DFT results

With DFT-r2SCAN, we obtain for tetragonal Cr<sub>5</sub>Si<sub>3</sub> (I4/mcm, no. 140) an enthalpy of formation of -0.19 eV/atom. Measurements on it find a formation enthalpy of -211.4 kJ/mol (298 K).

Calculations on ThFe2B2 (P6222) with DFT-r2SCAN yield an enthalpy of formation of -0.23 eV/atom.